{"compound": "amorphous In-Ga-Zn oxide (In:Ga:Zn = 1:3:6)", "system": "O atom (bonded to 1 In, 1 Ga and 1 Zn; 2.59 Å from the defect) at an O vacancy (charge 0; the missing O was bonded to 1 Ga and 3 Zn; nearest metals Zn at 1.5 Å, Ga at 1.6 Å, Zn at 2.0 Å, Zn at 2.7 Å and Zn at 3.5 Å)", "method": "r2SCAN", "remark": "not checked against measurements; a learned potential made the glass; with the core hole its sign may differ", "initial-state O 1s binding-energy shift (relative to its element's mean in the defect-free film) [eV]": -0.29, "initial-state O 1s binding-energy shift (relative to the same atom without the defect) [eV]": -0.05}
{"compound": "non-crystalline In-Zn oxide of metal composition In:Zn = 1:2", "system": "O atom (bonded to 2 In and 1 Zn; 3.07 Å from the defect) at interstitial H (charge -1; as H on metal; nearest metals In at 1.9 Å, Zn at 2.0 Å, In at 2.2 Å, In at 3.2 Å and In at 3.2 Å)", "method": "r2SCAN", "remark": "not checked against measurements; a learned potential made the glass; usually not the lowest form at this charge; without the cell's charged background, about 0.2 eV higher per unit of positive charge; with the core hole its sign may differ", "initial-state O 1s binding-energy shift (relative to its element's mean in the defect-free film) [eV]": -0.51, "initial-state O 1s binding-energy shift (relative to the same atom without the defect) [eV]": 0.01}
{"compound": "a-In–Ga–Zn–O with cation ratio In:Ga:Zn = 1:4:1", "system": "O atom (bonded to 1 In, 1 Ga and 1 Zn; 3.03 Å from the defect) at an O vacancy (charge +2; the missing O was bonded to 3 Ga; nearest metals Ga at 1.7 Å, Ga at 2.3 Å, Ga at 2.3 Å, Ga at 3.4 Å and Ga at 3.6 Å)", "method": "r2SCAN", "remark": "not checked against measurements; a learned potential made the glass; without the cell's charged background, about 0.2 eV higher per unit of positive charge; with the core hole its sign may differ", "initial-state O 1s binding-energy shift (relative to its element's mean in the defect-free film) [eV]": -0.11, "initial-state O 1s binding-energy shift (relative to the same atom without the defect) [eV]": 0.43}
{"compound": "low-density a-InGaZnO4 (ρ = 5.24 g/cm³)", "system": "O atom (bonded to 2 In and 1 Zn; 2.08 Å from the defect) at an O vacancy with one H 3.7 Å away (charge -1; as H on metal; the missing O was bonded to 1 In and 2 Zn; the metals nearest to the vacant site are In at 1.7 Å, Zn at 1.8 Å, Zn at 1.9 Å, Zn at 2.5 Å and Zn at 3.2 Å)", "method": "r2SCAN", "remark": "not checked against measurements; a learned potential made the glass; metals trap two of the electrons, and in HSE06 such forms are almost never as stable as charge +1; without the cell's charged background, about 0.2 eV higher per unit of positive charge; with the core hole its sign may differ", "initial-state O 1s binding-energy shift (relative to its element's mean in the defect-free film) [eV]": -0.70, "initial-state O 1s binding-energy shift (relative to the same atom without the defect) [eV]": 0.14}
{"compound": "non-crystalline Ga-Zn oxide of metal composition Ga:Zn = 5:1", "system": "O atom (bonded to 3 Ga; 2.68 Å from the defect) at interstitial H (charge -1; as H on metal; nearest metals Zn at 1.6 Å, Ga at 1.8 Å, Ga at 2.7 Å, Ga at 2.8 Å and Ga at 2.8 Å)", "method": "r2SCAN", "remark": "not checked against measurements; a learned potential made the glass; usually not the lowest form at this charge; without the cell's charged background, about 0.2 eV higher per unit of positive charge; with the core hole its sign may differ", "initial-state O 1s binding-energy shift (relative to its element's mean in the defect-free film) [eV]": -0.08, "initial-state O 1s binding-energy shift (relative to the same atom without the defect) [eV]": -0.35}
{"compound": "non-crystalline In-Zn oxide of metal composition In:Zn = 2:1", "system": "O atom (bonded to 4 In; 3.63 Å from the defect) at an O vacancy (charge 0; the missing O was bonded to 4 In; nearest metals In at 1.4 Å, In at 2.0 Å, In at 2.4 Å, In at 2.8 Å and Zn at 3.7 Å)", "method": "r2SCAN", "remark": "not checked against measurements; a learned potential made the glass; with the core hole its sign may differ", "initial-state O 1s binding-energy shift (relative to its element's mean in the defect-free film) [eV]": 0.37, "initial-state O 1s binding-energy shift (relative to the same atom without the defect) [eV]": -0.05}
{"compound": "a-In–Ga–Zn–O with cation ratio In:Ga:Zn = 2:3:1", "system": "O atom (bonded to 2 In and 2 Ga; 2.83 Å from the defect) at an O vacancy holding one H (charge +1; as H on metal; the missing O was bonded to 1 In and 2 Ga; nearest metals Ga at 1.8 Å, In at 2.2 Å, Ga at 2.5 Å, Ga at 3.4 Å and Ga at 3.8 Å)", "method": "r2SCAN", "remark": "not checked against measurements; a learned potential made the glass; without the cell's charged background, about 0.2 eV higher per unit of positive charge; with the core hole its sign may differ", "initial-state O 1s binding-energy shift (relative to its element's mean in the defect-free film) [eV]": -0.12, "initial-state O 1s binding-energy shift (relative to the same atom without the defect) [eV]": 0.02}
{"compound": "a-In–Ga–Zn–O with cation ratio In:Ga:Zn = 5:1:3", "system": "O atom (bonded to 1 In, 1 Ga and 2 Zn; 2.79 Å from the defect) at interstitial H (charge -1; as a hydroxyl; nearest metals Zn at 2.3 Å, In at 2.6 Å, Ga at 2.8 Å, In at 2.9 Å and Zn at 3.0 Å)", "method": "r2SCAN", "remark": "not checked against measurements; a learned potential made the glass; it may ionize in a larger cell; metals trap two of the electrons, and in HSE06 such forms are almost never as stable as charge +1; without the cell's charged background, about 0.2 eV higher per unit of positive charge; with the core hole its sign may differ", "initial-state O 1s binding-energy shift (relative to its element's mean in the defect-free film) [eV]": -0.45, "initial-state O 1s binding-energy shift (relative to the same atom without the defect) [eV]": -0.23}
{"compound": "amorphous In-Ga-Zn oxide (In:Ga:Zn = 2:1:1)", "system": "O atom (bonded to 1 Ga and 2 Zn; to 1 Ga and 3 Zn without the defect; 3.34 Å from the defect) at an O vacancy (charge +2; the missing O was bonded to 1 In, 2 Ga and 1 Zn; nearest metals Ga at 2.1 Å, Ga at 2.3 Å, In at 2.7 Å, Ga at 3.0 Å and Zn at 3.0 Å)", "method": "r2SCAN", "remark": "not checked against measurements; a learned potential made the glass; includes a lasting rearrangement of the glass; without the cell's charged background, about 0.2 eV higher per unit of positive charge; with the core hole its sign may differ", "initial-state O 1s binding-energy shift (relative to its element's mean in the defect-free film) [eV]": -0.19, "initial-state O 1s binding-energy shift (relative to the same atom without the defect) [eV]": -0.07}
{"compound": "a-In–Ga–Zn–O with cation ratio In:Ga:Zn = 3:2:1", "system": "O atom (bonded to 3 In and 1 Ga; 3.18 Å from the defect) at an O vacancy (charge 0; the missing O was bonded to 1 In, 1 Ga and 2 Zn; nearest metals In at 1.7 Å, Zn at 1.9 Å, Zn at 2.2 Å, Ga at 2.6 Å and In at 3.6 Å)", "method": "r2SCAN", "remark": "not checked against measurements; a learned potential made the glass; includes a lasting rearrangement of the glass; with the core hole its sign may differ", "initial-state O 1s binding-energy shift (relative to its element's mean in the defect-free film) [eV]": 0.57, "initial-state O 1s binding-energy shift (relative to the same atom without the defect) [eV]": 0.05}
{"compound": "non-crystalline Ga-Zn oxide of metal composition Ga:Zn = 1:1", "system": "O atom (of a hydroxyl; neighbours Zn at 1.99 Å (which has 4 O), Zn at 2.01 Å (4 O), Zn at 2.18 Å (3 O); H at 0.992 Å; 0.99 Å from the defect) at interstitial H (charge -1; as a hydroxyl; nearest metals Zn at 2.3 Å, Zn at 2.5 Å, Zn at 2.6 Å, Zn at 2.6 Å and Ga at 2.8 Å)", "method": "r2SCAN", "remark": "not checked against measurements; a learned potential made the glass; metals trap two of the electrons; without the cell's charged background, about 0.2 eV higher per unit of positive charge; with the core hole its sign may differ", "initial-state O 1s binding-energy shift (relative to its element's mean in the defect-free film) [eV]": -0.05, "initial-state O 1s binding-energy shift (relative to the same atom without the defect) [eV]": 0.40}
{"compound": "non-crystalline In-Zn oxide of metal composition In:Zn = 5:1", "system": "O atom (bonded to 3 In; 3.93 Å from the defect) at an O vacancy (charge +2; the missing O was bonded to 4 In; nearest metals In at 2.0 Å, In at 2.5 Å, In at 2.9 Å, In at 3.0 Å and Zn at 3.2 Å)", "method": "r2SCAN", "remark": "not checked against measurements; a learned potential made the glass; includes a lasting rearrangement of the glass; without the cell's charged background, about 0.2 eV higher per unit of positive charge; with the core hole its sign may differ", "initial-state O 1s binding-energy shift (relative to its element's mean in the defect-free film) [eV]": -0.01, "initial-state O 1s binding-energy shift (relative to the same atom without the defect) [eV]": -0.45}
{"compound": "amorphous In-Ga-Zn oxide (In:Ga:Zn = 2:1:3)", "system": "O atom (bonded to 1 In and 3 Zn; 3.12 Å from the defect) at an O vacancy (charge +2; the missing O was bonded to 3 In and 1 Zn; nearest metals In at 2.3 Å, In at 2.3 Å, In at 2.4 Å, Zn at 2.8 Å and Zn at 3.3 Å)", "method": "r2SCAN", "remark": "not checked against measurements; a learned potential made the glass; without the cell's charged background, about 0.2 eV higher per unit of positive charge; with the core hole its sign may differ", "initial-state O 1s binding-energy shift (relative to its element's mean in the defect-free film) [eV]": -0.04, "initial-state O 1s binding-energy shift (relative to the same atom without the defect) [eV]": 0.12}
{"compound": "non-crystalline In-Ga oxide of metal composition In:Ga = 2:1", "system": "O atom (bonded to 1 In and 2 Ga; 2.57 Å from the defect) at an O vacancy holding one H (charge -1; as H on metal; the missing O was bonded to 2 In and 2 Ga; nearest metals In at 1.6 Å, In at 2.0 Å, Ga at 2.2 Å, Ga at 3.0 Å and Ga at 3.3 Å)", "method": "r2SCAN", "remark": "not checked against measurements; a learned potential made the glass; it may ionize in a larger cell; metals trap two of the electrons, and in HSE06 such forms are almost never as stable as charge +1; includes a lasting rearrangement of the glass; without the cell's charged background, about 0.2 eV higher per unit of positive charge; with the core hole its sign may differ", "initial-state O 1s binding-energy shift (relative to its element's mean in the defect-free film) [eV]": -0.27, "initial-state O 1s binding-energy shift (relative to the same atom without the defect) [eV]": -0.34}
{"compound": "amorphous In-Ga oxide (In:Ga = 1:2)", "system": "O atom (bonded to 2 In and 1 Ga; 3.10 Å from the defect) (the higher in shift of 2 such) at an O vacancy holding one H (charge -1; as H on metal; the missing O was bonded to 1 In and 2 Ga; nearest metals Ga at 1.8 Å, In at 2.1 Å, Ga at 2.4 Å, In at 3.0 Å and Ga at 3.6 Å)", "method": "r2SCAN", "remark": "not checked against measurements; a learned potential made the glass; it may ionize in a larger cell; metals trap two of the electrons, and in HSE06 such forms are almost never as stable as charge +1; without the cell's charged background, about 0.2 eV higher per unit of positive charge; with the core hole its sign may differ", "initial-state O 1s binding-energy shift (relative to its element's mean in the defect-free film) [eV]": -0.25, "initial-state O 1s binding-energy shift (relative to the same atom without the defect) [eV]": -0.16}
{"compound": "a-In–Ga–Zn–O with cation ratio In:Ga:Zn = 2:1:2", "system": "O atom (bonded to 3 In and 1 Ga; 3.36 Å from the defect) at an O vacancy holding one H (charge -1; as H on metal; the missing O was bonded to 2 In and 1 Ga; nearest metals Ga at 1.6 Å, In at 1.6 Å, In at 2.8 Å, Ga at 3.2 Å and Zn at 3.5 Å)", "method": "r2SCAN", "remark": "not checked against measurements; a learned potential made the glass; it may ionize in a larger cell; metals trap two of the electrons, and in HSE06 such forms are almost never as stable as charge +1; without the cell's charged background, about 0.2 eV higher per unit of positive charge; with the core hole its sign may differ", "initial-state O 1s binding-energy shift (relative to its element's mean in the defect-free film) [eV]": -0.30, "initial-state O 1s binding-energy shift (relative to the same atom without the defect) [eV]": -0.17}
{"compound": "a-In–Ga–Zn–O with cation ratio In:Ga:Zn = 1:1:2", "system": "O atom (bonded to 2 In and 1 Zn; 3.68 Å from the defect) at an O vacancy (charge +2; the missing O was bonded to 2 In and 2 Zn; nearest metals Zn at 2.3 Å, In at 2.3 Å, In at 2.4 Å, Zn at 2.9 Å and Zn at 3.2 Å)", "method": "r2SCAN", "remark": "not checked against measurements; a learned potential made the glass; includes a lasting rearrangement of the glass; without the cell's charged background, about 0.2 eV higher per unit of positive charge; with the core hole its sign may differ", "initial-state O 1s binding-energy shift (relative to its element's mean in the defect-free film) [eV]": -0.34, "initial-state O 1s binding-energy shift (relative to the same atom without the defect) [eV]": 0.25}
{"compound": "a-In–Ga–Zn–O with cation ratio In:Ga:Zn = 1:3:2", "system": "O atom (bonded to 2 In and 1 Ga; 3.62 Å from the defect) at interstitial H (charge +1; as a hydroxyl; nearest metals Ga at 2.3 Å, Zn at 2.4 Å, Zn at 2.4 Å, Ga at 2.7 Å and Zn at 2.7 Å)", "method": "r2SCAN", "remark": "not checked against measurements; a learned potential made the glass; without the cell's charged background, about 0.2 eV higher per unit of positive charge; with the core hole its sign may differ", "initial-state O 1s binding-energy shift (relative to its element's mean in the defect-free film) [eV]": -0.54, "initial-state O 1s binding-energy shift (relative to the same atom without the defect) [eV]": 0.11}
{"compound": "non-crystalline In-Ga oxide of metal composition In:Ga = 1:1", "system": "O atom (bonded to 1 In and 2 Ga; 1.87 Å from the defect) at an O vacancy (charge +2; the missing O was bonded to 3 Ga; nearest metals Ga at 2.0 Å, Ga at 2.2 Å, Ga at 2.3 Å, Ga at 3.2 Å and In at 3.5 Å)", "method": "r2SCAN", "remark": "not checked against measurements; a learned potential made the glass; without the cell's charged background, about 0.2 eV higher per unit of positive charge; with the core hole its sign may differ", "initial-state O 1s binding-energy shift (relative to its element's mean in the defect-free film) [eV]": -0.02, "initial-state O 1s binding-energy shift (relative to the same atom without the defect) [eV]": 0.31}
{"compound": "non-crystalline Ga-Zn oxide of metal composition Ga:Zn = 1:5", "system": "O atom (bonded to 2 Ga and 1 Zn; 3.52 Å from the defect) at an O vacancy holding one H (charge +1; as H on metal; the missing O was bonded to 1 Ga and 3 Zn; nearest metals Ga at 1.8 Å, Zn at 2.1 Å, Zn at 2.6 Å, Zn at 2.8 Å and Ga at 3.2 Å)", "method": "r2SCAN", "remark": "not checked against measurements; a learned potential made the glass; without the cell's charged background, about 0.2 eV higher per unit of positive charge; with the core hole its sign may differ", "initial-state O 1s binding-energy shift (relative to its element's mean in the defect-free film) [eV]": 0.13, "initial-state O 1s binding-energy shift (relative to the same atom without the defect) [eV]": 0.04}
{"compound": "amorphous In-Ga-Zn oxide (In:Ga:Zn = 1:2:1)", "system": "O atom (bonded to 2 Ga and 1 Zn; 2.82 Å from the defect) at an O vacancy holding one H (charge +1; as H on metal; the missing O was bonded to 1 In, 1 Ga and 1 Zn; nearest metals Ga at 1.8 Å, Zn at 2.3 Å, In at 2.6 Å, Ga at 3.2 Å and Zn at 3.3 Å)", "method": "r2SCAN", "remark": "not checked against measurements; a learned potential made the glass; without the cell's charged background, about 0.2 eV higher per unit of positive charge; with the core hole its sign may differ", "initial-state O 1s binding-energy shift (relative to its element's mean in the defect-free film) [eV]": -0.19, "initial-state O 1s binding-energy shift (relative to the same atom without the defect) [eV]": -0.08}
{"compound": "non-crystalline In-Zn oxide of metal composition In:Zn = 1:5", "system": "O atom (bonded to 1 In and 3 Zn; 3.44 Å from the defect) at an O vacancy with one H 2.7 Å away (charge -1; as H on metal; the missing O was bonded to 4 Zn; the metals nearest to the vacant site are Zn at 1.6 Å, Zn at 1.7 Å, Zn at 1.7 Å, Zn at 2.8 Å and Zn at 3.1 Å)", "method": "r2SCAN", "remark": "not checked against measurements; a learned potential made the glass; metals trap two of the electrons, and in HSE06 such forms are almost never as stable as charge +1; without the cell's charged background, about 0.2 eV higher per unit of positive charge; with the core hole its sign may differ", "initial-state O 1s binding-energy shift (relative to its element's mean in the defect-free film) [eV]": -0.08, "initial-state O 1s binding-energy shift (relative to the same atom without the defect) [eV]": -0.03}
{"compound": "a-In–Ga–Zn–O with cation ratio In:Ga:Zn = 10:1:1", "system": "O atom (bonded to 2 In and 1 Ga; 2.69 Å from the defect) at an O vacancy holding two H (charge 0; as two H on metals; the missing O was bonded to 3 In and 1 Ga; nearest metals Ga at 1.8 Å, In at 2.3 Å, In at 2.4 Å, In at 2.5 Å and In at 3.6 Å)", "method": "r2SCAN", "remark": "not checked against measurements; a learned potential made the glass; includes a lasting rearrangement of the glass; with the core hole its sign may differ", "initial-state O 1s binding-energy shift (relative to its element's mean in the defect-free film) [eV]": 0.07, "initial-state O 1s binding-energy shift (relative to the same atom without the defect) [eV]": -0.08}
{"compound": "amorphous In-Ga-Zn oxide (In:Ga:Zn = 4:2:3)", "system": "O atom (bonded to 1 In and 2 Zn; 2.68 Å from the defect) at an O vacancy holding one H (charge -1; as H on metal; the missing O was bonded to 2 In and 2 Zn; nearest metals In at 1.7 Å, In at 2.1 Å, Zn at 2.3 Å, Zn at 2.3 Å and In at 3.2 Å)", "method": "r2SCAN", "remark": "not checked against measurements; a learned potential made the glass; metals trap two of the electrons, and in HSE06 such forms are almost never as stable as charge +1; without the cell's charged background, about 0.2 eV higher per unit of positive charge; with the core hole its sign may differ", "initial-state O 1s binding-energy shift (relative to its element's mean in the defect-free film) [eV]": -0.72, "initial-state O 1s binding-energy shift (relative to the same atom without the defect) [eV]": -0.38}
{"compound": "non-crystalline In-Ga oxide of metal composition In:Ga = 3:1", "system": "O atom (bonded to 3 In and 1 Ga; 3.27 Å from the defect) at an O vacancy holding two H (charge 0; as two H on metals; the missing O was bonded to 3 In and 1 Ga; nearest metals Ga at 2.1 Å, In at 2.2 Å, In at 2.2 Å, In at 2.3 Å and In at 3.6 Å)", "method": "r2SCAN", "remark": "not checked against measurements; a learned potential made the glass; with the core hole its sign may differ", "initial-state O 1s binding-energy shift (relative to its element's mean in the defect-free film) [eV]": -0.18, "initial-state O 1s binding-energy shift (relative to the same atom without the defect) [eV]": 0.03}
{"compound": "non-crystalline In-Ga oxide of metal composition In:Ga = 1:5", "system": "O atom (bonded to 3 Ga; 2.42 Å from the defect) (the lower in shift of 2 such) at an O vacancy with two H 4.2 and 7.2 Å away (charge +2; as one H on metal and a hydroxyl; the missing O was bonded to 3 Ga; the metals nearest to the vacant site are Ga at 1.9 Å, Ga at 2.2 Å, Ga at 2.3 Å, Ga at 3.0 Å and Ga at 3.0 Å)", "method": "r2SCAN", "remark": "not checked against measurements; a learned potential made the glass; without the cell's charged background, about 0.2 eV higher per unit of positive charge; with the core hole its sign may differ", "initial-state O 1s binding-energy shift (relative to its element's mean in the defect-free film) [eV]": 0.08, "initial-state O 1s binding-energy shift (relative to the same atom without the defect) [eV]": -0.60}
{"compound": "non-crystalline In-Zn oxide of metal composition In:Zn = 1:1", "system": "O atom (bonded to 2 In and 2 Zn; 3.18 Å from the defect) at interstitial H (charge -1; as H on metal; nearest metals In at 1.9 Å, In at 2.0 Å, In at 2.6 Å, In at 3.2 Å and In at 3.5 Å)", "method": "r2SCAN", "remark": "not checked against measurements; a learned potential made the glass; usually not the lowest form at this charge; without the cell's charged background, about 0.2 eV higher per unit of positive charge; with the core hole its sign may differ", "initial-state O 1s binding-energy shift (relative to its element's mean in the defect-free film) [eV]": -0.12, "initial-state O 1s binding-energy shift (relative to the same atom without the defect) [eV]": -0.01}
{"compound": "amorphous Ga2O3 (a-Ga2O3)", "system": "O atom (bonded to 3 Ga; 3.33 Å from the defect) at an O vacancy (charge +2; the missing O was bonded to 3 Ga; nearest metals Ga at 1.6 Å, Ga at 2.5 Å, Ga at 2.7 Å, Ga at 3.2 Å and Ga at 3.3 Å)", "method": "r2SCAN", "remark": "not checked against measurements; a learned potential made the glass; without the cell's charged background, about 0.2 eV higher per unit of positive charge; with the core hole its sign may differ", "initial-state O 1s binding-energy shift (relative to its element's mean in the defect-free film) [eV]": 0.27, "initial-state O 1s binding-energy shift (relative to the same atom without the defect) [eV]": 0.05}